Simulation summary

- La6Al2O (Fm-3m), +1.5% uniaxial strain along [110], other dimensions held: HSE06 density of states within about 0.2 eV of the Fermi level 0.708 states/eV per atom, energy relative to the unstrained cell 1.532 meV/atom, uniaxial stress, positive in tension 1.174 GPa
- tetragonal HfV₅W₂ (I4/mmm, No. 139): LDA density of states within about 0.2 eV of the Fermi level 1.539 states/eV per atom